Computed values

Within PBE0@PBE, Sr3P4 (Fdd2) is found to have a calculated bandgap of 2.18 eV.

ordered ZnS0.8Se0.2 (R3m) was studied in GGA-PBEsol, where its calculated bandgap equals 1.57 eV.

Within HSE06@PBE, a sheet of 1T-hafnium diselenide (2 layers thick) is found to have a calculated bandgap of 1.35 eV. As measured, bulk HfSe2 (P-3m1) has a band gap of 1.1 eV.

Within LDA, the (010) surface of InGa2P3 (Imm2) (11.8 Å slab) is found to have a calculated bandgap of 0.83 eV.